Computed values

Compound	Functional	Remark	Thermodynamic threshold energy at 0 K [eV]
gas-phase dissociative ionization e⁻ + InBr3(PMe3) → InBr3⁺ + PMe3 + 2 e⁻	PBE0-D3(BJ)//ωB97X-D3(BJ)	not checked against measurements	11.56